At the PBEsol on r2SCAN+rVV10 geometries level, an M-phase (P21/c) ZrO2 (010) film with 6 layers of metal ions and vacuum on both sides (with 2 NH in place of 2 O per face in a 27 Å² surface unit cell) (remark: not checked against measurements) shows an E_surf (mean of both faces, relative to the crystal and free NH3 and H2O at 0 K) of 2.5 J m⁻², an E_rel w.r.t. bulk monoclinic P21/c, NH3(g) and H2O(g) at 0 K of 696.6 meV per cation and an E_sub per O replaced by NH (referenced to the clean slab, NH3 consumed, H2O formed, negative if favored) of 0.977 eV.
According to PBEsol on r2SCAN+rVV10 geometries, an M-phase (P21/c) Hf0.5Zr0.5O2 (-111) film with 5 layers of metal ions and vacuum on both sides (alternating Hf/Zr layers, coverage of 1 HF per 44 Å² surface cell on each side) (remark: not checked against measurements) has an E_surf (mean of both faces, relative to the crystal and free HF at 0 K) of 0.5 J m⁻², an E − E_ref (ref.: bulk monoclinic P21/c with isolated HF at 0 K) of 124.7 meV per cation and a binding energy per adsorbed HF relative to the pristine film (negative for favorable binding) of -1.845 eV.
According to one-shot HSE06 on r2SCAN+rVV10 orbitals and geometries, the 6-cation-layer unsupported (001) slab of anatase TiO2 (space group I41/amd) (equilibrium in-plane lattice, per-area values based on the as-cut area, adsorbate-free) (remark: not checked against measurements) has an E_surf (mean of both faces) of 0.9 J m⁻².
At the PBEsol on r2SCAN+rVV10 geometries level, a free-standing (001) film of 5 cation layers cut from antipolar orthorhombic (Pbca) HfO2 (indexed on a 10.0 × 5.2 × 5.0 Å cell, bare) (remark: not checked against measurements) shows an E_surf (mean of both faces) of 1.8 J m⁻², an energy with respect to the bulk monoclinic (P21/c) phase of 618.5 meV per cation, a polymorph energy of the bulk from which the slab was cut, measured from the monoclinic (P21/c) bulk of 42.3 meV per cation and a magnitude of the vacuum-level step across the film of 0.00 eV.